DFT results

* amorphous In-Ga-Zn oxide (In:Ga:Zn = 1:1:4), O atom (bonded to 2 In and 2 Zn at 2.01 to 2.22 Å), defect-free, quenched sample 1: r2SCAN with semicore states (remark: such values missed their lab check; a learned potential made the glass) quadrupole coupling C_Q of ¹⁷O 2.15 MHz
* amorphous Al2O3 with 7.2 OH/nm², reaction [C4H12NSi]* + Mo(CO)6 → [C4H12NSi]Mo(CO)5* + CO at a full inhibitor layer of bis(dimethylamino)dimethylsilane (bound by SiMe2(NMe2)2 + H* → SiC4H12N* + C2H7N; 1.8 per nm²), less one molecule per cell,, 1.11 nm² cell: r2SCAN+rVV10 (remark: not checked against measurements; one patch of a glass that a learned potential made; the slab has a lower form) transition-state energy (relative to the separated reactants) 0.81 eV, activation barrier (from the adsorbed state) 1.60 eV, reaction energy (from the separated reactants to the adsorbed products) 0.17 eV, reaction energy (from the separated reactants to the separated products) 0.25 eV
* gas-phase reaction AlMe2Br → AlMeBr + Me: r2SCAN-D4//PBE0-D3(BJ) (remark: not checked against measurements) bond dissociation enthalpy at 298 K 317.1 kJ/mol
* gaseous Ir(allyl)(CO)2, name: (allyl)dicarbonyliridium: binary-encounter-Bethe (BEB) theory on Hartree-Fock orbitals with an ωB97M-V threshold (remark: not checked against measurements; Hartree-Fock's electronic state may differ from DFT's) total electron-impact ionization cross section at 70 eV 18.1 Å², total electron-impact ionization cross section at 100 eV 18.0 Å², total electron-impact ionization cross section at 200 eV 14.8 Å², total electron-impact ionization cross section at 500 eV 8.92 Å², total electron-impact ionization cross section at 1000 eV 5.47 Å²
* Ca/Hf co-substituted wurtzite GaN with cation-site fractions of 16.7% Ca and 16.7% Hf, stress-free, one quasi-random Ga32Ca8Hf8N48 cell: r2SCAN+rVV10 effective coordination number of Ga 3.9, mean bond length of Ga 1.962 Å, effective coordination number of Ca 4.0, mean bond length of Ca 2.287 Å, effective coordination number of Hf 4.0, mean bond length of Hf 2.048 Å
* Re (P63/mmc), interstitial O at the I2 stacking fault on (0001): r²SCAN (remark: not checked against measurements) segregation energy (on the lowest site in the fault, negative if bound) -0.050 eV
* RP Ba2ZrO4, (001) film at 0% biaxial strain, space group P42/ncm, the ideal Ruddlesden-Popper cell's axes a ≤ b, single domain at 0 K and fixed strain: LDA (remark: not checked against measurements; functionals give different space groups) permittivity between fields of ±1 MV/cm (normal to the film) 19.7, polarization induced by 1 MV/cm (normal to the film) 1.66 μC/cm², energy density stored at 1 MV/cm (normal to the film) 0.83 J/cm³
* β-ZrF4 (100) surface, reaction Zr* + 4 F* + HNMe2(g) → Zr vacancy + ZrF3(NMe2)(g) + HF(g) at a top Zr atom (originally bonded to 6 F), 1.54 nm² cell: RPBE//r2SCAN+rVV10 (remark: r2SCAN+rVV10 missed its lab check on which materials etch) overall reaction energy per atom removed 1.85 eV
* isolated W⁰–Pt⁰ atom pair, lowest electronic state found, positive if the Pt end is positive: scalar-relativistic r2SCAN dipole moment (0.45 Å apart) -1.35 D, dipole moment (0.5 Å apart) -2.25 D, dipole moment (0.6 Å apart) -2.76 D, dipole moment (0.7 Å apart) -0.09 D, dipole moment (0.8 Å apart) -2.08 D, dipole moment (0.9 Å apart) -1.66 D
* 4H-SiC (P63mc), O on C's site next to interstitial H, 4H polytype, charge +1, C1 symmetry, local vibrational mode: the 4th highest of 4, in a phonon gap: r²SCAN (remark: the structure may be metastable in r2SCAN) share of the mode's kinetic energy (on the defect's O) 0.45, share of the mode's kinetic energy (on a Si 1.76 Å from the defect's O) 0.11, share of the mode's kinetic energy (on a Si 1.77 Å from the defect's O) 0.07, share of the mode's kinetic energy (on a Si 1.49 Å from the defect's H) 0.02, share of the mode's kinetic energy (on the defect's H) 0.02, angle of the motion from the c axis (for the defect's O) 35 degrees
* gas-phase electron-impact dissociative ionization AgCl(N2) + e⁻ → N2⁺ + AgCl + 2e⁻: CCSD(T)//ωB97X-D3(BJ) (remark: not checked against measurements) thermochemical threshold energy at 0 K 16.10 eV
* NiSi (Pnma, no. 62), (001) facet, outer planes as cut: Ni/Ni/Si/Si at depths of 0.0/0.7/1.3/2.2 Å, axes: 5.2 × 3.4 × 5.6 Å: RPBE//rev-vdW-DF2 (remark: not checked against measurements) surface energy (at mid-range chemical potentials) 2.39 J/m²
* a-In–Ga–Zn–O with cation ratio In:Ga:Zn = 1:4:1, 13 O atoms (those within 4 Å of the defect) at an O vacancy (charge +2; the missing O was bonded to 3 Ga; nearest metals Ga at 2.0 Å, Ga at 2.1 Å, Ga at 2.2 Å, Ga at 2.9 Å and Ga at 3.5 Å): r²SCAN (remark: not checked against measurements; a learned potential made the glass; includes a lasting rearrangement of the glass; without the cell's charged background, about 0.2 eV higher per unit of positive charge) mean initial-state O 1s binding-energy shift (relative to the same atoms without the defect) 0.36 eV
* one Ir atom on free-standing monolayer 1H-NbS2 with one S vacancy in the upper face: RPBE on rev-vdW-DF2 geometries (remark: not checked against measurements; from below, a trap on the path costs more to leave) barrier to pass through the sheet from where it lands (from above) 1.74 eV, barrier to pass through the sheet from where it lands (from below) 0.94 eV
* an extra Au atom in amorphous Ta50Si20N30, relaxed from the largest voids, mean over sites: r²SCAN (remark: this method missed its lab check; a learned potential made the glass; the glass settled further at some sites; other atoms move most in some hops; single hops understate the barrier to diffusion) barrier of the easiest single hop 1.97 eV, solution energy at the easiest hop's saddle (against bulk Au) 2.55 eV
* single Nb adatom on unpassivated Ti-terminated TiN(111): transition-state theory on RPBE with rev-vdW-DF2's prefactor (remark: the same calculation in r2SCAN+rVV10 missed its lab check on barriers; the program warned about an electronic state; the slab's magnetism may be an artefact) rate per path of hopping in the easiest direction (25 °C) 2.1e+09 s⁻¹, rate per path of hopping in the easiest direction (100 °C) 8.6e+09 s⁻¹, rate per path of hopping in the easiest direction (250 °C) 4.3e+10 s⁻¹, rate per path of hopping in the easiest direction (400 °C) 1.1e+11 s⁻¹